First-principles data

## HfTiFe3Ga(11-23) slab in R3m, #160
r²SCAN results
surface energy per unit area: 2.29 J m-2

## Sc2NiCu(001) slab in Amm2, #38, without spin polarization
r²SCAN results
surface energy per unit area: 1.22 J m-2